* Se-substituted SiGe (F-43m, 3.12% Se occupancy on the Ge site, 7.3×10²⁰ cm⁻³), chemically ordered alloy, periodic neutral impurities, r2SCAN lattice of the undoped host, spin-orbit coupling neglected: HSE06 on r²SCAN geometries (remark: not checked against measurements; its carriers are neither clearly free nor bound) theoretical mean in-gap impurity-band position ⟨EIB⟩ − E_VBM 0.92 eV, theoretical energy of the in-gap impurity band bottom with respect to the valence band edge 0.46 eV, theoretical upper limit of the impurity-induced band of gap states above the valence band maximum (VBM) 1.09 eV, degree of filling of the impurity band in the forbidden gap 100 %, Se contribution to the impurity band in the band gap 14 %, contribution from the neighbours of Se to the impurity band in the band gap 36 %